First-principles data

1. O8P2SnSr in C2/m: DFT-HSE06 calculated smallest valence-to-conduction band gap at the same k-point 5.967 eV